According to PBE, rutile-type silica(1 1 0) surface (15.0 Å thick) has a mean distance to the nearest neighbour of 1.759 Å, a distance between the film's outermost nuclei of 14.43 Å and a shortest distance between two atoms of 1.689 Å.
At the PBE level, rhombohedral AlCu(10$\bar{1}$0) surface [#166] (5.6 Å thick) shows a mean distance to the nearest neighbour of 2.522 Å, a distance between the film's outermost nuclei of 4.789 Å and a shortest distance between two atoms of 2.473 Å.
According to PBE, rhombohedral AlBAs$_2$(11$\bar{2}$0) surface [#160] (7.4 Å thick) has a mean distance to the nearest neighbour of 2.166 Å, a distance between the film's outermost nuclei of 6.583 Å and a shortest distance between two atoms of 2.062 Å.
According to PBE, diyttrium carbide electride(11$\bar{2}$0) surface [#166] (5.4 Å thick) has a mean distance to the nearest neighbour of 2.312 Å, a distance between the film's outermost nuclei of 3.574 Å and a shortest distance between two atoms of 2.276 Å.
According to PBE, a (110) slab of indium antimonide (ca. 9 Å thick, outermost antimony exchanged for nitrogen) has a mean distance to the nearest neighbour of 2.406 Å, a height between the outermost atoms of 5.434 Å and a distance from a replaced site to the nearest atom of the rest of the film of 2.142 Å.
At the PBEsol level, rock salt yttrium nitride(1 1 0) surface [#225] (5.1 Å thick) shows a mean distance to the nearest neighbour of 2.350 Å, a distance between the film's outermost nuclei of 3.256 Å and a shortest distance between two atoms of 2.334 Å.
At the PBE level, tetragonal MnFeNi$_2$(1 1 0) surface [#99] (3.5 Å thick) shows a mean distance to the nearest neighbour of 2.424 Å, a distance between the film's outermost nuclei of 2.094 Å and a shortest distance between two atoms of 2.388 Å.
According to PBE, rock salt hafnium nitride(0 0 1) surface [#225] (4.5 Å thick) has a mean distance to the nearest neighbour of 2.241 Å, a distance between the film's outermost nuclei of 2.350 Å and a shortest distance between two atoms of 2.241 Å.
According to PBE, L10 PtZn(1 1 0) surface [#123] (8.1 Å thick) has a mean distance to the nearest neighbour of 2.660 Å, a distance between the film's outermost nuclei of 6.288 Å and a shortest distance between two atoms of 2.627 Å.
At the r2SCAN+D3(BJ) level, a sheet of Sn4TeS3Se4 [P3m1] (1 layer) shows a mean distance to the nearest neighbour of 2.656 Å, a height between the outermost atoms of 3.450 Å and a lattice constant a of 7.589 Å.
At the r2SCAN level, the (010) surface of ZrTiNbN3 [Imm2] (8.8 Å film) shows a mean distance to the nearest neighbour of 2.146 Å, a distance between the film's outermost nuclei of 6.939 Å and a shortest distance between two atoms of 2.100 Å.
At the PBE level, tetragonal potassium tetrafluoroaluminate(1 0 0) surface [#119] (11.0 Å thick) (remark: doubtful) shows a mean distance to the nearest neighbour of 1.890 Å and a shortest distance between two atoms of 1.696 Å.
According to PBE, the (111) surface of bcc Fe [Im-3m] (9.8 Å film) has a mean distance to the nearest neighbour of 2.406 Å, a distance between the film's outermost nuclei of 8.866 Å and a shortest distance between two atoms of 2.380 Å.
At the PBE level, chalcopyrite zinc germanium phosphide(1 1 0) surface [#122] (3.9 Å thick) shows a mean distance to the nearest neighbour of 2.274 Å, a distance between the film's outermost nuclei of 2.708 Å and a shortest distance between two atoms of 2.255 Å.
At the PBEsol level, orthorhombic Ta$_2$VC$_3$(0 0 1) surface [#71] (13.8 Å thick) shows a mean distance to the nearest neighbour of 2.126 Å, a distance between the film's outermost nuclei of 12.25 Å and a shortest distance between two atoms of 2.057 Å.
According to LDA, rhombohedral Ge$_3$C(11$\bar{2}$0) surface [#160] (5.4 Å thick) has a mean distance to the nearest neighbour of 2.073 Å, a distance between the film's outermost nuclei of 4.740 Å and a shortest distance between two atoms of 1.890 Å.